First-principles data

Q: What does r2SCAN+rVV10 give for wurtzite Ga0.75Sc0.25N with Lu on 16.7% of the cation sites (stress-free, one quasi-random Ga28Sc12Lu8N48 cell) (remark: not checked against measurements)?
A: The lattice parameter a is 3.370 angstrom and the lattice parameter c is 5.184 angstrom.

Q: What does rev-vdW-DF2 give for Si substituting for one Zr atom at a depth of 4.3 Å in Si-terminated ZrSi₂(021) (axes c < a < b) (remark: this method missed its lab check on pure metals; reference state: metastable, as a structure with a displaced host atom lies lower)?
A: The E_seg (vs. equivalent site 4.6 Å deep, negative when this site is preferred) is 0.02 eV.

Q: What does LAK + Landauer transport give for Cu substituting for Sc at the Σ11 (113)[1-10] symmetric tilt grain boundary in L12 Al3Sc (segregant areal density 1.81 nm^-2) (remark: the same calculation in r2SCAN missed its lab check on pure metals' clean boundaries; may not be converged)?
A: The RA_doped − RA_clean is -0.24 fΩ m², the RA product is 1.54 fΩ m², the 1 − T̄ (T̄ = mean electron transmission probability) is 46.8 % and the areal Landauer conductance is 0.3038 ×10¹⁵ S/m².

Q: What does r2SCAN+rVV10 give for (2×2)-O/Ru(0001) (1/4 ML O, hcp) with an additional 4.0 F nm⁻² adsorbed (simulation cell with a 1.01 nm² cross-section parallel to the surface)?
A: The avg. Bader partial charge, added F on 1 Ru is -0.60 e and the mean F-Ru bond length for added F bonded to 1 Ru is 1.912 angstrom.

Q: What does hybrid DFT (HSE06) give for phosphorus at an interstitial site in hafnon (HfSiO₄) (remark: a lower state may be missing; the host's gap may be too narrow; this method missed its lab check)?
A: The (+3/+1) charge transition level above the VBM is 3.77 eV, the (+3/+1) charge transition level below the CBM is 3.45 eV, the (+1/-1) charge transition level above the VBM is 4.36 eV, the (+1/-1) charge transition level below the CBM is 2.86 eV, the (-1/-3) charge transition level above the VBM is 5.24 eV and the (-1/-3) charge transition level below the CBM is 1.97 eV.

Q: What does LAK + Boltzmann transport with a constant mean free path give for MgIn (P4/mmm) (r2SCAN structure) (remark: not checked against measurements)?
A: The orbital contribution to the transverse MR ratio (3-axis avg., B·λ = 100 T·nm) is 1.0 %, the orbital contribution to the transverse MR ratio (3-axis avg., B·λ = 1000 T·nm) is 23 %, the longitudinal orbital magnetoresistance Δρ/ρ at Bℓ = 100 T nm, averaged over three axes is 0.32 % and the longitudinal orbital magnetoresistance Δρ/ρ at Bℓ = 1000 T nm, averaged over three axes is 5.3 %.

Q: What does PBEsol on r2SCAN geometries give for a missing Ta atom in amorphous Ta₅₀N₃₂O₁₈ (averaged over sites) (remark: not checked against measurements; a learned potential made the glass; sites were chosen for an easy hop of the host's atom)?
A: The ΔE‡ for a neighboring Ta atom hopping into the vacancy is 1.48 eV.

Q: What does PBEsol on HSE06 geometries give for nitrogen at an interstitial site in Si (charge 0, spin 1/2, about Cs symmetry, nucleus: Si with 1 N at 1.73 Å and 3 Si at 2.29 to 2.65 Å, with the most spin) (remark: the isotropic part lacks core polarization)?
A: The ²⁹Si isotropic hyperfine coupling constant is -109 MHz and the ²⁹Si anisotropic hyperfine parameter b (with A∥ = a + 2b) is -34.3 MHz.

Q: What does harmonic transition-state theory on optB88-vdW//rev-vdW-DF2 give for the reaction CH3C(CH2)NCCH2* → CH3C(CH)NCCH2* + H* on Si-terminated CoSi2(111) (remark: the same calculation in rev-vdW-DF2 missed its lab check on barriers)?
A: The log10 k_fwd (s⁻¹) at 200 °C is 7.4, the log10 k_fwd (s⁻¹) at 300 °C is 8.3, the log10 k_fwd (s⁻¹) at 400 °C is 9.0, the log10 of the reverse reaction rate per site in s⁻¹ at unit coverages and 300 °C is 7.8 and the reactive sticking coefficient at 300 °C (log10) is 0.0.

Q: What does RPBE on r2SCAN geometries give for titanium-site platinum in Ti₂N (P4₂/mnm, #136) (chemical potentials bounded by the elemental phases or spontaneous vacancy formation, competing compounds not considered) (remark: not checked against measurements)?
A: The solution energy of Pt under Ti-rich conditions, relative to bulk Pt is 2.63 eV and the solution energy of Pt under N-rich conditions, relative to bulk Pt is 0.86 eV.

Task: estimate the r2SCAN+rVV10 result for a free-standing (001) slab of tetragonal (P42/nmc) ZrO₂ with 6 cation layers (reference cell for hkl: 3.6 × 3.6 × 5.2 Å, adsorbate loading per face: 2 NH₃ per 26 Å²) (remark: not checked against measurements; it may have no barrier to the lower form; sensitive to the arrangement of H; only metastable).
Answer: size of the vacuum-level shift from one face to the other 0.00 eV and ΔIP vs. bare film (bulk VBM reference, mean of both surfaces) -3.62 eV

Task: estimate the optB88-vdW//r2SCAN+rVV10 result for the reaction Ru(tmm)(CO)3 → Ru(tmm)(CO)2* + CO* (Ru(tmm)(CO)3 = tricarbonyl(trimethylenemethane)ruthenium) at a full inhibitor layer of pyridine (bound by pyridine → C5H4N* + ½ H2; 4.6 per nm²) on bare Mo(110) (1.54 nm² cell) (remark: not checked against measurements; from a constrained structure, not a true saddle).
Answer: E_TS − E(separated reactants) 2.56 eV, activation barrier relative to the adsorbed state 3.17 eV and ΔE_TS = E_TS(with inhibitor) − E_TS(without inhibitor), best site on each surface 7.05 eV